DFT results

[optB88-vdW] Ti11Sb5 in C2, neutral N interstitial, 32-atom cell, Sb-rich (remark: doubtful: it includes the strain energy of another functional's geometry): formation energy = -2.28 eV
[DFT (r2SCAN)] AuPd₇ in Fm3̄m, Co substitutional on Pd (Co_Pd) (next to 2 Au and 10 Pd), substitution level 1/28: density of states within about 0.4 eV of the Fermi level = 1.194 states/eV per atom, spin polarisation near the Fermi level = -32.53 %, net spin moment of the cell = 12.11 μB, largest spin moment on one atom = 2.398 μB
[DFT-PBEsol] TaCa₂Na₃O₆ (0 0 1) in Fddd, t_film = 4.9 Å: computed smallest direct gap = 2.281 eV
[DD-PBE0] cubic CaSiO₃ perovskite in Pm3̄m, Ir substitutional on Si (Ir_Si), substitution level 1/7: computed widest gap near the Fermi level = 2.824 eV, computed gap between filled and empty levels = 2.554 eV, net spin moment of the cell = 1 μB, largest spin moment on one atom = 0.540 μB
[GAM] InSc₂N₃ (0 1 0) in C2/c, t_film = 4.8 Å (remark: doubtful: it includes the strain energy of another functional's geometry): surface energy = 1.84 J/m²
[DFT-PBEsol] Ca2CrTaO6 in C2/m, neutral Cr-on-Ca antisite, 40-atom cell (remark: not the ground state): net spin moment of the cell = 16 μB, largest spin moment on one atom = 3.135 μB
[HISS] TaZr₃Si₂ in Fmm2, W substitutional on Ta (W_Ta), substitution level 1/6: density of states within about 0.4 eV of the Fermi level = 0.347 states/eV per atom
[SCAN+rVV10] PdSeI₂ (1 1 0) in P1̄, t_film = 10.7 Å (remark: doubtful: it includes the strain energy of another functional's geometry): surface energy = 0.15 J/m²
[DFT-PBEsol] MgC₂ (1 1 0) in P4₂/mnm, t_film = 5.5 Å: electron affinity = 3.35 eV
[DFT (r2SCAN)] AgPt, film with its surfaces parallel to the (101̄1) planes, thickness ≈ 9 Å, indexed as {20-21} in the underlying hexagonal cell, Cu substituted for the outermost Ag: work function = 4.80 eV
[DFT-PBEsol] TiVWFeCo8 in Cm: density = 10.33 g/cm³, mean distance to the nearest neighbour = 2.426 Å, lattice constant a = 8.658 Å, lattice constant b = 4.973 Å, lattice constant c = 6.699 Å, β of the conventional cell = 115.5 °
[PBEsol+U] BiNiF₅ in C2/c, Fe substitutional on Ni (Fe_Ni), substitution level 1/4 (remark: not the ground state): net spin moment of the cell = 10 μB, largest spin moment on one atom = 3.683 μB
[r2SCAN+SOC] MoSc₅N₆ (0 1 0) in C2/m, t_film = 14.0 Å: computed band gap = 0.00 eV
[hybrid DFT (HSE06)] AuV₄C₂S (112̄0) in P6̄m2, t_film = 4.5 Å: work function = 4.25 eV
[DFT-PBEsol] Sr3Pd7Al2 in R-3m: lowest optical phonon at the zone centre (negative if imaginary) = 72.43 cm⁻¹
[DFT (r2SCAN)] CoPdNi4 in P3m1, (11-20) surface, 7.6 Å film: magnetic moment = 0.87 μB per atom
[HISS] Fr₅HF₄ (0 0 1) in I4/m, t_film = 9.2 Å: computed band gap = 3.55 eV
[HISS] AlCsCl₄ (1 0 0) in Pnma, t_film = 11.6 Å: computed smallest direct gap = 7.409 eV
[HSEsol] NbSe5, Br substituting for Se (next to 1 Nb and 2 Se) in a sheet, 1 in 30: work function = 4.32 eV
[DFT-PBEsol] Y₃Si, film with its surfaces parallel to the (010) planes, thickness ~14 Å, La replacing the outermost Y atoms: work function = 2.60 eV
[WC] CuAu₂Y₃Mg₃ (101̄0) in P6̄2m, t_film = 13.0 Å: density of states within about 0.2 eV of the Fermi level = 0.852 states/eV per atom
[DFT (r2SCAN)] Ga₄In₃P₇ in R3m: lattice constant a = 3.989 Å, lattice constant c = 68.77 Å
[r2SCAN-L] B20 NiSi in P213: density of states within about 0.4 eV of the Fermi level = 0.353 states/eV per atom
[DFT (r2SCAN)] Fe4Pt4Ni in I4/mmm: elastic constant C44 = 42.89 GPa, largest spin moment on one atom = 3.241 μB
[DFT-PBEsol] FeRuLa₂Si₄ (0 1 0) in Amm2, t_film = 4.2 Å: density of states within about 0.2 eV of the Fermi level = 0.739 states/eV per atom
[DFT (r2SCAN)] Al₂MgO₄ in Cmcm, Co substitutional on Al (Co_Al), substitution level 1/20: substitution energy = 5.61 eV
[DFT-PBEsol] PdPtBa₂ (0 1 0) in P2₁/m, t_film = 9.2 Å: work function = 2.82 eV
[N12] InScSe₂ in R3m, P substitutional on Se (P_Se) (site 2 of 2), substitution level 1/14: computed gap between filled and empty levels = 0.000 eV
[HSEsol] CuSr₂P₂O₈ in C2/m (remark: not the ground state; doubtful): computed widest gap near the Fermi level = 3.521 eV
[DFT-PBEsol] NbVP8 in C2: formation energy = -0.42 eV per atom
[BEEF-vdW] Zr2AlSi2 in Immm, (100) surface, 5.8 Å film: density of states within about 0.2 eV of the Fermi level = 0.809 states/eV per atom
[DFT (LDA)] ZnCd₃Te₄ in Cm: volume = 31.9 Å³ per atom